When the reaction Zn(C2H5)2F* → Zn(C2H5)F* + C2H5* on Rh(111) is calculated with harmonic transition-state theory on RPBE//rev-vdW-DF2 (remark: no saddle, as the path falls straight to the products; a reactant or product has no intact minimum; further bonds break past the saddle), the log10 of the backward rate constant in s⁻¹ (300 °C, per site at unit coverages) is 3.7.

When MoF6* on rutile TiO2(110) fluorinated with 5.2 on-top and 5.2 bridging F per nm² (molecularly adsorbed at 0.87 per nm²) is calculated with r2SCAN+rVV10 (remark: the surface is metastable, as it has a lower form), the net Bader charge on the adsorbate is 0.00 e and the vacuum level shift on adsorption is -0.09 eV.